Calculated properties

At the PBEsol on rescaled r2SCAN geometries level, a single N atom inserted into amorphous Al60Ti40 (in one cell, at the highest saddle of the easiest endless path, with nearby atoms Al 1.90, Al 1.95, Ti 1.95, Ti 2.18 Å away, without zero-point energy) (remark: not checked against measurements; for H in metallic glasses such barriers are mostly above the measured ones; a learned potential made the glass) shows an E_a,perm (per atom, vs. N2 gas) of -1.06 eV and an activation barrier for diffusion of 2.03 eV.